Simulation summary

HSE06+D3(BJ) predicts that the point defect Li_{i}^0 in CaSb2O4 [C2/m, #12] (relative to the pure elements, supercell of 28 atoms) (remark: doubtful: it includes the strain energy of another functional's geometry) has a defect formation enthalpy ΔHf of -0.30 eV.
r2SCAN predicts that a (100)-oriented ThLa2CaN4 surface [I4/mmm, #139] (7.7 Å thick film) has an ionization potential of 2.88 eV.
HSE06 gives zinc-blende CdS a bulk modulus K of 59 GPa. Experimentally, CdS (wurtzite, P63mc) has a bulk modulus of 62.7 GPa.
r2SCAN gives CoCaF4 [I4_1/a, #88] (remark: doubtful) a CBM effective mass of 9.20 m_0.
PBEsol+D3(BJ) gives MgB2F8 [C2/m] (remark: doubtful: it includes the strain energy of another functional's geometry) a heat of formation of -3.06 eV per atom.
vdW-DF3-opt2 predicts that a (001)-oriented Ga2PtZr surface [Pnma, #62] (4.9 Å thick film) has a N(E) within ~0.2 eV of EF of 0.598 states/eV per atom.
M06-SX gives SnSiGeSe6 [C2, #5] (remark: doubtful: it includes the strain energy of another functional's geometry) a mixing enthalpy with respect to C2/c SnGe2Se6 and C2/c SnSi2Se6 of -1.206 meV atom⁻¹.
LAK predicts that the point defect Cu_{Cr} in C40 CrSi2 (1/9 substitution) has a calculated energy separation between the highest filled and lowest empty states of 0.000 eV.
r2SCAN predicts that GaScO3 [R3c] has an elastic tensor component C44 of 79.95 GPa, a polycrystalline Poisson's ratio ν (Hill average) of 0.312, a speed of sound (longitudinal, polycrystalline) of 7.782 km/s, a transverse elastic wave velocity in the polycrystal of 4.068 km/s and an elastic Debye temperature θD of 615.1 K.
PBEsol predicts that a (110)-oriented Al3Au2Ba surface [C2/m, #12] (4.2 Å thick film) has a N(E) within ~0.2 eV of EF of 0.404 states/eV per atom.
MACE-MPA-0 (machine-learned potential) predicts that the point defect Pt_{Au} (site 1 of 4) in Sn6InCuAu4 [R3, #146] (1/8 substitution) has a substitution energy E_sub of -0.85 eV.
LDA predicts that a (001)-oriented CdTe surface [Pbca, #61] (8.0 Å thick film) (remark: doubtful: it includes the strain energy of another functional's geometry) has an E_surf of 0.32 J m-2.